{"compound": "GdRu2Si2", "space_group": "I4/mmm", "method": "PBEsol", "energy of formation [eV per atom]": -0.9}
{"compound": "rhombohedral LaGaO3", "method": "PBEsol", "energy of formation [eV per atom]": -2.8}
{"compound": "InGaAl6N8 (indium gallium aluminum nitride)", "space_group": "#12", "method": "PBEsol", "energy of formation [eV per atom]": -1.0}
{"compound": "In5Ga2PAs6", "space_group": "#160", "method": "PBEsol", "energy of formation [eV per atom]": -0.2}
{"compound": "SnGeSiN4", "space_group": "#6", "method": "PET-OMAD-S (machine-learned potential)", "energy of formation [eV per atom]": -0.4}
{"compound": "IrPdGeSi", "space_group": "Pm", "method": "PET-OMat-S (machine-learned potential)", "energy of formation [eV per atom]": -0.5}
{"compound": "HgCuH2O2", "space_group": "P-4m2", "method": "PBE", "energy of formation [eV per atom]": -0.3}
{"compound": "WIr intermetallic", "space_group": "#123", "method": "PBE", "energy of formation [eV per atom]": -0.3}